orthorhombic CSi₁₁ in Pmm2, #25, point defect Sn(Si) (site 5 of 7), 1 out of 44 / DFT (r2SCAN) / calculated E_gap (HOMO-LUMO): 0.000 eV
tetragonal GeIn₂N₄Zn (100) in I4̄2m, #121, 4.8 Å thick / HISS / E_vac − E_VBM: 6.56 eV
CaCo2SiP in I4mm, (100) surface, 7.6 Å film / DFT (LDA) / electron work function: 4.36 eV
monoclinic HfN₆Y₅ in C2/m, #12 / OFR2 / D(E) averaged from about 0.4 eV below to about 0.4 eV above E_F: 0.129 states/eV per atom
CdBe2HgTe4 in I-4 / hybrid DFT (HSE06) / calculated electronic band gap: 2.02 eV
tetragonal Au₃Pt₁₂V in P4/mmm, #123, point defect Va(Au) (q = 0) (site 2 of 2), supercell of 32 atoms / DFT (r2SCAN) / average outward displacement of the defect's nearest neighbors: -0.066 Å / largest displacement of a host atom: 0.113 Å
orthorhombic CuO₆Ta₂ (100) in Imm2, #44, 8.5 Å thick / DFT (r2SCAN) / E_vac − E_VBM: 7.14 eV
rhombohedral BaCN₂, point defect Al(C), 1 out of 12 / AM05 / calculated maximum gap around the Fermi energy: 2.443 eV / calculated E_gap (HOMO-LUMO): 0.000 eV